Calculated properties

We ran r2SCAN+rVV10 on rhombohedral Na$_{4}$CaSb$_{2}$ [R$\bar{3}$m, rhombohedral] and found that its volume is 28.1 Å³ per atom.
We ran r2SCAN+rVV10 on tetragonal Y$_{2}$Ag$_{3}$AuIn$_{2}$ [P$\bar{4}$m2, tetragonal] (remark: doubtful: it includes the strain energy of another functional's geometry) and found that its energy of mixing from YAg2In and YAu2In in the Fm-3m structure is -6.452 meV/atom.